At the a search for other structures (r2SCAN, from learned potentials' guesses) level, Pb₆Lu₂O₉ in Cccm, #66 shows an energy difference E(lowest other structure found) − E(crystal) of 15 meV atom⁻¹.